NdTe2Se in No. 63 was studied in optB86b-vdW, where its density equals 6.85 g/cm³, its energy above competing phases equals -18 meV/atom and its states at Fermi level equals 0.18 per eV per atom.

YHf2NbO8 in No. 1 was studied in r2SCAN meta-GGA, where its density equals 7.81 g/cm³ and its cohesive energy equals 7.40 eV/atom.

Mn6PtAu2 in I4/mmm was studied in r2SCAN meta-GGA, where its net magnetic moment equals 0.00 μB per atom.

Li3Ni2Mn3O8 in C2/m was studied in r2SCAN+rVV10, where its net magnetic moment equals 0.00 μB per atom.

Within r2SCAN meta-GGA, YMn7O12 in No. 204 is found to have a net magnetic moment of 1.40 μB per atom.

TiMnCo3Sn2 in R-3m was studied in r2SCAN meta-GGA, where its formation energy equals -0.19 eV per atom.

BaCaBe4N4 in No. 124 was studied in r2SCAN+rVV10, where its density equals 3.72 g/cm³, its energy above competing phases equals 50 meV/atom and its cohesive energy equals 5.12 eV/atom.

FeAl3O6 in R3 was studied in r2SCAN+U, where its shear modulus equals 139 GPa and its Young's modulus equals 350 GPa.

ThIr2B2 in No. 70 was studied in DFT (PBEsol), where its net magnetic moment equals 0.00 μB per atom.

Within r2SCAN meta-GGA, Ag2F5 in C2/m is found to have a formation energy of -1.25 eV per atom.

Li2BaCl4 in No. 121 was studied in r2SCAN+rVV10, where its density equals 2.85 g/cm³, its energy above competing phases equals 167 meV/atom and its cohesive energy equals 3.88 eV/atom.

Within r2SCAN+rVV10, RbRa2Br5 in I4/mcm is found to have a formation energy of -2.33 eV per atom.

Al(OH)F2 in C2/m was studied in r2SCAN meta-GGA, where its net magnetic moment equals 0.00 μB per atom.

PbSnS2 in No. 166 was studied in DFT (PBE), where its volume equals 26.1 Å³ per atom.

Within DD-RSH-CAM with spin-orbit coupling, BaP3 in No. 14 is found to have a calculated excess of the least direct gap over the band gap by DD-RSH-CAM of 0.11 eV.

Within HSE06 hybrid DFT, SbNH3Cl5 in P1 is found to have a calculated band gap of 4.22 eV.

Within r2SCAN meta-GGA, Hf4SnB4S in No. 187 is found to have a density of 11.08 g/cm³, an energy above competing phases of 29 meV/atom, a cohesive energy of 6.68 eV/atom and a states at Fermi level of 0.18 per eV per atom.

MnNbSbO6 in P42nm (species: CO2) was studied in r2SCAN+U, where its energy given off on taking up CO2 equals 0.31 eV per molecule and its mass that the first step takes up as CO2 equals 6.0 %.

As measured, HfS2 (P-3m1) has a density of 6.03 g/cm³. Within r2SCAN meta-GGA, HfS2 in No. 164 is found to have a density of 5.70 g/cm³, an energy above competing phases of -96 meV/atom and a cohesive energy of 5.89 eV/atom.

Experimentally, SbF3 (Ama2) has a density of 4.38 g/cm³ (288 to 298 K). Within r2SCAN+D4, SbF3 in No. 62 is found to have a density of 4.73 g/cm³ and an energy above competing phases of 6 meV/atom.

Within r2SCAN meta-GGA, ordered W0.5Mo0.5C in No. 25 is found to have a volume of 10.4 Å³ per atom.

Li2MoO3 in No. 2 was studied in r2SCAN+U+rVV10, where its net magnetic moment equals 0.00 μB per atom.

Zr3Ta3Si2B2 in Pm was studied in DFT (PBE), where its calculated band gap equals 0.00 eV.

Within HSE06 hybrid DFT, RbDy2CuSe4 in Cmcm (remark: 4f levels left out) is found to have a calculated band gap of 1.73 eV.